DFT results

Ag4SnP10 (silver tin phosphide) [R3m]; r2SCAN+SOC (remark: The undoped crystal's own electrons and holes change the coefficient by 10 μV/K or more up to 10²⁰ per cm³ at 300 K, up to 10²⁰ at 600 K and up to 10²⁰ at 900 K, and the second set's often at heavier doping and lower temperature too. Those values, of which some even have their sign reversed, hang on the overlap, and on giving electrons and holes the same relaxation time. r2SCAN can close a real gap. HSE06 gives these bands no gap); undoped conductivity over relaxation time (300 K): 8.4 ×10¹⁸ per Ω m s; undoped conductivity over relaxation time (600 K): 9.2 ×10¹⁸ per Ω m s; undoped conductivity over relaxation time (900 K): 11 ×10¹⁸ per Ω m s
PdGa5 intermetallic [I4/mcm]; r²SCAN; phonon energy below which half of the resistivity at 77 K lies: 9.2 meV
K2PbNi(NO2)6 (potassium lead hexanitronickelate(II)) [Fm-3]; r2SCAN+U and HSE06; electronic permittivity: 2.83; ionic permittivity: 5.62; refractive index: 1.68; birefringence: 0.000; reflectance below the gap: 0.065; electronic polarisability: 26.6 Å³ per formula unit
Ni2MnTi3(PO4)6 [R3]; r2SCAN+U; vibrational free energy (50 K): 91 meV/atom; vibrational free energy (100 K): 90 meV/atom; vibrational free energy (200 K): 83 meV/atom; vibrational free energy (298 K): 70 meV/atom; vibrational free energy (600 K): -2 meV/atom; vibrational free energy (1000 K): -149 meV/atom
MgNi2IrO6 (magnesium nickel iridium oxide) [R3], at T = 300 K; r2SCAN+U; cubic forces at classical thermal displacements percent of harmonic: 15; four phonon percent of heat carrying phonons scattering: 3; tunnelling percent of conductivity: 2
Lu2Ta2O7 (lutetium tantalum oxide) [Fd-3m], mobile electrons; HSE06+SOC; Seebeck coefficient at 900 K (doping 1e+18 per cm³): 36 μV/K; Seebeck coefficient at 900 K (doping 1e+19 per cm³): 34 μV/K; Seebeck coefficient at 900 K (doping 1e+20 per cm³): 16 μV/K; Seebeck coefficient at 900 K (doping 1e+21 per cm³): -92 μV/K
Al3CrS6 (aluminum chromium sulfide) [R3]; r2SCAN and HSE06; strongest infrared line: 343 cm-1; strongest infrared line's intensity: 2830 km/mol; total infrared intensity: 6284 km/mol; highest polar longitudinal frequency: 453 cm-1
CaTa2O6 (calcium metatantalate) [Pnma], at T = 600 K; r²SCAN; median speed (heat carriers along the worst direction): 1.9 km/s; median lifetime (heat carriers along the worst direction): 5.0 ps